DFT results

Sn₃S₃Se₂Te in Cm by rVV10 => theoretical E_gap 0.00 eV
Ga₅AlN₃As₃ in P3m1 by GGA-PBEsol => mean density of states in a window of roughly ±0.4 eV centred on EF 0.113 states/eV per atom
Mg3La3Pd2In in P-62m, (10-10) surface, 6.5 Å film by r2SCAN+SOC => mean density of states in a window of roughly ±0.2 eV centred on EF 0.776 states/eV per atom
CsLiSnCl6 in P312, (11-20) surface, 6.5 Å film by HSE => mean nearest-neighbor separation 2.498 angstrom, film thickness t from the outermost nuclear positions 7.323 angstrom, closest atom–atom distance 2.343 angstrom
Hf3MnN in Cmcm, (110) surface, 6.2 Å film by HSE (remark: doubtful: this k-mesh is coarse for a metal) => work function φ 3.30 eV
InAl₄As₂Sb₃ in Cm, neutral Al vacancy (VAl) (site 4 of 4), 30-atom host supercell by GGA-PBEsol => theoretical largest gap near EF 0.772 eV, theoretical highest occupied to lowest unoccupied eigenvalue gap 0.000 eV
Ag2Cu2AlInGa2Se4Te4 in C2 by PET-MAD-S 1.6 (machine-learned potential) => polycrystalline transverse sound velocity 1.862 km/s, θD from elastic constants 207.8 K
WRh3Al2, (101) film, about 11 Å thick ({301} on the underlying tetragonal axes), with Co for the outermost Al by HSE => theoretical E_gap 0.00 eV